Computed values

According to DFT (PBEsol), Pd5Au3 (I4/mmm) (remark: doubtful) has a density of states within about 0.4 eV of the Fermi level of 0.877 states/eV per atom and an energy of mixing from Au and Pd in the Fm-3m structure of -79.31 meV/atom.

At the DFT (r2SCAN) level, the (010) surface plane of orthorhombic MgCd$_{2}$Zn$_{2}$Te$_{5}$ (Imm2) (d$_{slab}$ = 4.5 Å) (remark: doubtful: it includes the strain energy of another functional's geometry) shows a surface energy of 0.26 J/m2.

According to RPBE, a thin (10$\bar{1}$0)-oriented layer of MnPdGe (film thickness ~10 Å) has a calculated band gap of 0.00 eV.

According to DFT (PBEsol), the (110) surface plane of B2 BeCo (d$_{slab}$ = 7.3 Å) has a net magnetic moment of 0.36 μB/atom.